monoclinic hafnia (P21/c, monoclinic), hafnium-site niobium next to oxygen-site sulfur, charge 0, spin 1/2, on the O site with 3 Hf at a mean 2.08 Å, about C1 symmetry, nucleus: Hf with 7 O at 2.04 to 2.23 Å, 3.49 Å from the atom with the most spin
functional: PBEsol on HSE06 geometries
remark: hardly checked against measurements for such a metal; the isotropic part lacks core polarization
isotropic ¹⁷⁷Hf hyperfine coupling a: 12.4 MHz
axial ¹⁷⁷Hf hyperfine coupling b (A∥ = a + 2b): 0.39 MHz